amorphous Ga-Zn-O with Ga:Zn = 1:1, O atom (bonded to 2 Ga and 1 Zn; 3.14 Å from the defect) at an O vacancy (charge 0; the missing O was bonded to 2 Ga and 1 Zn; nearest metals Ga at 1.4 Å, Zn at 1.9 Å, Ga at 2.0 Å, Ga at 3.3 Å and Ga at 3.4 Å)
functional: HSE06 on r2SCAN geometries
remark: such values missed their lab check; a learned potential made the glass
¹⁷O C_Q: 5.12 MHz

a shorted capacitor of polar (Pca21) Hf0.5Zr0.5O2 (001) on Ti-ended TiN(111) and under Nb-ended NbN(111), 8 cation planes thick, ordered alloy, rock-salt TiN and rock-salt NbN strained to fit the film, abrupt single-domain model, polarization counted from cubic fluorite, polarized away from the top interface, planes counted from the interface that the polarization points away from
functional: r2SCAN+rVV10
remark: not checked against measurements; an electrode reconstructed; the film became distorted at an interface
local density of states at the Fermi energy in cation plane 1: 0.21 per eV per cation
local density of states at the Fermi energy in cation plane 2: 0.016 per eV per cation
local density of states at the Fermi energy in cation plane 3: 0.0016 per eV per cation
local density of states at the Fermi energy in cation plane 4: 0.00028 per eV per cation
local density of states at the Fermi energy in cation plane 5: 0.0010 per eV per cation
local density of states at the Fermi energy in cation plane 6: 0.013 per eV per cation

As$_{2}$Se$_{3}$ with an amorphous structure, reaction Se-Se + HCl → Se-Cl + H-Se of one molecule with one Se-Se bond, at one 2.35 Å bond picked for a low transition state and for a low product, with the attacked Se bonded to 1 Se and 1 As, and the leaving Se to 1 Se and 1 As at an angle of 92° to the bond
functional: rev-vdW-DF2 on r2SCAN+rVV10 geometries
remark: not checked against measurements; a learned potential made the glass
relative energy ΔE of the reactant complex (free gas + empty glass = 0): 0.05 eV

NH/TiN(111) (1 ML, bulk-continuation N sites), surface Ti atom (bonded to 3 N, and to 2 Cl of the adsorbate; 1.0 Å above the adsorbate-free surface's top heavy atom) beside reacted Cl2 (split into 2 × Cl (on Ti)), surface concentration Γ = 1.08 nm⁻²
functional: r2SCAN ΔSCF on r2SCAN+rVV10 geometries
remark: its lab check passed, but had no case like this; an idealized termination; other products may be lower
XPS chemical shift of Ti 2p3/2 from the substrate component: 1.16 eV
ΔBE_initial(Ti 2p3/2) vs. substrate peak: 0.86 eV
final-state term of ΔE$_{B}$(Ti 2p3/2) relative to the substrate peak: 0.30 eV

zinc-blende GaAs [F-43m], Be on Ga's site next to a vacancy of As, net spin 0 μB at charge 0 and 1 μB at charge -1, in a metastable form at charge 0
functional: r2SCAN
remark: one charge is never the lowest (negative U)
mass-weighted displacement ΔQ between charge states 0 and -1: 5.46 amu^½ Å
largest atomic displacement between the 0 and -1 charge states: 0.60 angstrom

Ca/Ge co-doped zinc-blende AlN (25% Ca and 25% Ge, as fractions of cation sites), cell and ions relaxed to zero stress, single Al$_{24}$Ca$_{12}$Ge$_{12}$N$_{48}$ SQS cell
functional: PBEsol
remark: not checked against measurements
ΔE relative to wurtzite: 91.1 meV per formula unit

grain boundary diffusion of Ar along the Σ5 (210)[001] symmetric tilt grain boundary in fcc Rh
functional: PBEsol
remark: the same calculation in r2SCAN missed its lab check
activation energy Q for diffusion parallel to [001], incl. any defect formation: 2.32 eV
activation energy Q for diffusion parallel to [1$\bar{2}$0], incl. any defect formation: 2.68 eV

H/Si(111) (initially one H atop each surface Si) with 5.2 × 10¹⁴ cm⁻² of the H replaced by I, recoil ejection of I from the surface, momentum imparted along the outward normal to the topmost atom, I, held to the surface by 1 I-Si bond, 1.15 nm² surface cell at 0 K
functional: r2SCAN
I–Si distance (bond to the surface, before recoil): 2.46 angstrom
initial Bader charge of the I recoil atom: -0.50 e

gaseous GaMe2(OiPr), name: isopropoxodimethylgallium
functional: binary-encounter-Bethe (BEB) theory on G0W0 levels//ωB97X-D3(BJ)
remark: this method missed its lab check
peak total electron-impact ionisation cross-section: 20.2 Å²

Al$_{2}$SiO$_{5}$/GaN(0001), N atom (bonded to 4 Ga at 1.92 to 2.00 Å; 2.0 Å from the defect's centre; 1.5 Å into the GaN from the interface at the Ga face (0001) of GaN) at a Ga dangling bond (backed by three N) (charge 0; spin moment 1 μB; 0.8 Å into the GaN from the interface at the Ga face (0001) of GaN) in a stack
functional: HSE06
remark: one small model of the interface
q_N (IAO, ground state): -0.85 e

Ti$_{2}$CN [No. 141], V_N–Cl complex, Cl next to 6 Ti, 8 C and 4 N
functional: r2SCAN
remark: not checked against measurements; the lowest interstitial has a host atom off its site, which may take a high barrier to reach; in the undisturbed crystal it would dissolve less, bind to vacancies much more strongly and perhaps move faster; the small cell strains the interstitial, raising its energy
E$_{b}$ of interstitial Cl to the vacancy (no ZPE, E$_{b}$ > 0 for attraction): 6.18 eV
interstitial Cl–vacancy binding energy including zero-point energy (positive = attractive): 6.18 eV

vacant O site near the amorphous HfO$_{2}$/monolayer WS$_{2}$ interface, in a-HfO$_{2}$, 1.6 Å from interface 2, site bonded to 3 Hf, E$_{F}$ at the monolayer WS$_{2}$ VBM, referenced to molecular O$_{2}$
functional: HSE06+D3(BJ)
remark: one site in one model; the defect moves or rebonds away from this site; not converged with the cell's size; a lower structure may be missing; not checked against measurements
formation energy, charge state +2: -0.44 eV

4H-SiC, Cl–P complex (ClC–PSi), ground-state structure at each charge state q
functional: r2SCAN
remark: not checked against measurements
relaxation volume for q = +2, E$_{F}$ at the VBM: 10.9 Å^3
charge-state +2 relaxation volume, Fermi level pinned to the conduction band edge: 11.6 Å^3
change in formation energy per unit tensile biaxial strain in the (001) plane for charge state +2 with the Fermi level at the valence band maximum: -371 meV/%
lowest slope of formation energy vs. tensile strain among defect orientations, uniaxial stress along [100], charge +2, Fermi level at the valence band maximum: -169 meV/%
max. dE_f/dε over orientations (uniaxial stress ∥ [100], tensile ε > 0, q = +2, E$_{F}$ = E$_{VBM}$): -106 meV/%

reactant complex of the gas-phase protolysis MoH2(EtCp)2 + HI → MoH2(EtCp)I + EtCpH, singlet; EtCpH: 1-ethylcyclopentadiene
functional: ωB97M-V//ωB97X-D3(BJ)
remark: not checked against measurements
enthalpy relative to the separated reactants at 298 K: -30.1 kJ mol⁻¹

a 6-atom Co cluster on α-cristobalite SiO2(101) with 2.4 OSiMe3 and 2.4 OH per nm², unreacted with the surface
functional: r2SCAN+rVV10
remark: this method missed its lab check; may include a change of the surface itself; an atom lies within the surface; a lower flat form between the capping groups may have been missed; rests on an intact structure that is metastable against reacting with the surface; the flat form may be barely stable, or a saddle; the flat form isn't level
flat-lying to heaped or upright conversion energy: -3.06 eV

dissociation of adsorbed SiHN(CH$_{3}$)$_{2}$ into adsorbed SiN(CH$_{3}$)$_{2}$ and H on Mo/Si-terminated tetragonal MoSi$_{2}$(110)
functional: rev-vdW-DF2
remark: this method missed its lab check
activation energy (E$_{a}$) relative to the adsorbed reactant state: 0.12 eV

amorphous In-Zn-O with In:Zn = 1:3, Zn atom (bonded to 4 O; 2.35 Å from the defect) at interstitial H (charge +1; as a hydroxyl; nearest metals Zn at 2.4 Å, Zn at 2.4 Å, Zn at 2.6 Å, Zn at 2.6 Å and In at 2.6 Å)
functional: HSE06 on r2SCAN geometries
remark: such values missed their lab check; a learned potential made the glass
nuclear quadrupole coupling constant C_Q of ⁶⁷Zn: -19.5 MHz

MgO, Nb on the Mg site (NbMg), overall spin moment 0 μB when the defect charge is +3, 1 μB when it is +2
functional: DD-r2SCAN
mass-weighted displacement ΔQ between charge states +3 and +2: 1.13 amu^½ Å
largest atomic displacement between the +3 and +2 charge states: 0.11 angstrom

NiAl [Pm-3m], free-standing 5.06 nm thick (110) film, 25 atomic layers, 300 K, current along [1-10]
functional: RPBE on rescaled r2SCAN geometries
remark: not checked against measurements
ballistic conductance per unit width: 57.0 G₀/nm
Sharvin conductance per unit cross section G$_{Sh}$/A: 0.857 ×10¹⁵ S/m²
ballistic G/A as a fraction of the bulk value: 0.860
σ/σ$_{bulk}$ (same constant τ): 0.784

substrate-free ZrO$_{2}$ film 6 cation layers thick, cut parallel to the ($\bar{1}$11) plane of the monoclinic P21/c crystal, clean surfaces, 1 Be substituting for Zr and 1 O vacancy per 44 Å² cell, dopants in the subsurface (second) cation layer
functional: LDA on r2SCAN+rVV10 geometries
remark: not checked against measurements; includes a lasting rearrangement of the host; includes a move of the O vacancy to the surface
solution energy per Be, taking up wurtzite BeO and giving off monoclinic ZrO$_{2}$: 2.335 eV per Be
vacuum-level offset of the doped film minus that of the undoped film (dopant-side face relative to the opposite face): -0.23 eV

β-Ga$_{2}$O$_{3}$, Al–Mg complex (AlGa–MgGa), ground-state structure at each charge state q
functional: HSE06
remark: not checked against measurements
lowest of the three principal elastic dipole components, charge -1, Fermi level pinned to the VBM (positive = lattice dilation): -0.9 eV
intermediate principal value of the force dipole tensor (elastic dipole, positive for dilation of the crystal) in the -1 charge state, E$_{F}$ at the valence band top: -0.5 eV
largest principal value of the elastic dipole tensor in charge state -1 with the Fermi level at the VBM (positive for lattice expansion): 0.0 eV

carbon on oxygen's site with extra hydrogen near the interface of amorphous SiO$_{2}$ on amorphous InGaZnO$_{4}$, model 2, at a depth of 1.7 Å in amorphous SiO$_{2}$ from interface 1
functional: r2SCAN
remark: one site in one model; includes a wider rearrangement of the stack; an unsure charge correction; not checked against measurements
E$_{bind}$ of H (isolated-atom reference, positive = stable against loss of the atom), E$_{F}$ at mid-gap of amorphous InGaZnO$_{4}$: 3.12 eV

non-crystalline In–Ga–Zn oxide with [In]:[Ga]:[Zn] = 3:1:1, O atom (bonded to 2 In and 2 Ga; 3.63 Å from the defect) at interstitial H (charge -1; as H on metal; nearest metals In at 1.8 Å, In at 2.0 Å, Ga at 3.2 Å, Zn at 3.3 Å and Ga at 3.5 Å)
functional: r2SCAN
remark: not checked against measurements; a learned potential made the glass; usually not the lowest form at this charge; without the cell's charged background, about 0.2 eV higher per unit of positive charge; with the core hole its sign may differ
initial-state O 1s core-level binding energy shift relative to the O average in the defect-free film: 0.94 eV
initial-state contribution to the O 1s binding energy shift, referenced to the same atom with no defect present: -0.01 eV

F-covered bixbyite Y$_{2}$O$_{3}$(111) with 3.1 F atoms per nm², reaction YI* + F* + HI(g) → YI2* + HF(g) at a top Y atom (originally bonded to 3 O and 3 F), lateral cell area of 1.94 nm²
functional: r2SCAN+rVV10
remark: not checked against measurements; a state may be metastable
energy change on ligand uptake: 0.28 eV